Computed values

At the DFT-r2SCAN level, orthorhombic Ca3Pd4Ge4 in Immm, #71 shows a nearest neighbours (Ge–Ge) of 2.41 Å, a nearest neighbours (Pd–Ge) of 2.44 Å, a nearest neighbours (Ca–Ge) of 3.18 Å and a nearest neighbours (Ca–Pd) of 3.21 Å. According to r²SCAN+U, monoclinic NaNi(SO4)F·2H2O in P2_1/m, #11 has a nearest neighbours (H–O) of 0.98 Å, a nearest neighbours (S–O) of 1.46 Å, a nearest neighbours (Ni–F) of 1.98 Å and a nearest neighbours (Na–F) of 2.22 Å. According to DFT-r2SCAN, orthorhombic CdZnO2 in Pmn2_1, #31 has a nearest neighbours (Zn–O) of 1.96 Å and a nearest neighbours (Cd–O) of 2.18 Å. According to r²SCAN+U, K2VO(P2O7) in P4bm has a nearest neighbours (P–O) of 1.49 Å, a nearest neighbours (V–O) of 1.59 Å and a nearest neighbours (K–O) of 2.70 Å. At the r²SCAN+rVV10 level, orthorhombic Ba2GeS4 in Pnma, #62 shows a nearest neighbours (Ge–S) of 2.19 Å and a nearest neighbours (Ba–S) of 3.11 Å. At the DFT-r2SCAN level, monoclinic Pd2F5 in C2/c, #15 shows a nearest neighbours (Pd–F) of 2.01 Å. According to DFT-r2SCAN, orthorhombic sodium potassium fluorosilicate in Pnma, #62 has a nearest neighbours (Si–F) of 1.68 Å, a nearest neighbours (Na–F) of 2.30 Å and a nearest neighbours (K–F) of 2.64 Å. At the DFT-r2SCAN level, tetragonal barium molybdate(VI) in I4_1/amd, #141 shows a nearest neighbours (Mo–O) of 1.77 Å and a nearest neighbours (Ba–O) of 2.71 Å. According to r²SCAN+U, cubic ScMoF6 in Fm-3m, #225 has a nearest neighbours (Sc–F) of 2.01 Å and a nearest neighbours (Mo–F) of 2.06 Å. At the r²SCAN+rVV10 level, hexagonal tungsten(IV) telluride in P-6m2, #187 shows a nearest neighbours (W–Te) of 2.72 Å. According to r²SCAN+rVV10, tetragonal Ag2HgGeTe4 in I-4, #82 has a nearest neighbours (Ge–Te) of 2.62 Å, a nearest neighbours (Ag–Te) of 2.75 Å and a nearest neighbours (Hg–Te) of 2.82 Å. At the DFT-r2SCAN level, monoclinic CoTi2Se4 in C2/m, #12 shows a nearest neighbours (Co–Se) of 2.52 Å and a nearest neighbours (Ti–Se) of 2.53 Å.